| Formula | Symmetry | Theory | Calculated DD-RSH-CAM minimum direct gap minus fundamental gap [eV] |
|---|---|---|---|
| O14 V2 W3 | R-3m, rhombohedral | DD-RSH-CAM with spin-orbit coupling | 0.00 |
| Cu1 N3 Si2 | Cmc21, orthorhombic | DD-RSH-CAM with spin-orbit coupling | 0.30 |
| B6 Cu1 Ge1 | Cmce, orthorhombic | DD-RSH-CAM with spin-orbit coupling | 0.23 |
| Al4 Sb1 Si1 Te3 | C2/m, monoclinic | DD-RSH-CAM with spin-orbit coupling | 0.42 |
| Cu2GaBTe4 | I-4 | DD-RSH-CAM with spin-orbit coupling | 0.47 |
| Al1 P1 | P6cc, hexagonal | DD-RSH-CAM | 0.15 |
| S14 Ti3 Tl4 | C2/c, monoclinic | DD-RSH-CAM with spin-orbit coupling | 0.05 |
| Al2 Ga1 In1 N8 Sn2 Zn2 | Pc, monoclinic | DD-RSH-CAM with spin-orbit coupling | 0.00 |
| Mg1 O1 | R-3m, rhombohedral | DD-RSH-CAM | 0.00 |
| B2 Be3 N4 | P63mc, hexagonal | DD-RSH-CAM | 1.75 |
| Si2AsH4 | R-3 | DD-RSH-CAM with spin-orbit coupling | 0.01 |
| cristobalite-like GeSe2 | I-42d | DD-RSH-CAM with spin-orbit coupling | 0.37 |
| Ca3 Li6 Mg1 N8 P2 | Pm, monoclinic | DD-RSH-CAM | 0.46 |
| LaNb3O6 | P6322 | DD-RSH-CAM with spin-orbit coupling | 0.12 |
| Ca2 O8 Te1 W1 | P2/c, monoclinic | DD-RSH-CAM with spin-orbit coupling | 0.00 |
| SiSeS | P21/c | DD-RSH-CAM with spin-orbit coupling | 0.07 |